Simulation summary

| formula | symmetry | system | functional | remark | enthalpy of formation [eV per atom] | experimental value |
|---|---|---|---|---|---|---|
| Rh2PtAl4 | R-3m | - | r²SCAN | - | -1.00 | - |
| TiNi5 | Cmmm | - | MACE-MPA-0 (machine-learned potential) | - | -0.31 | - |
| CaMgSn2O6 | C2/m | 2 + 2 superlattice | r²SCAN | - | -2.30 | - |
| alpha-MoB2 | P6/mmm | - | rVV10 | doubtful: it includes the strain energy of another functional's geometry | -0.22 | formation enthalpy -96.2 kJ/mol (hexagonal, 298 K) |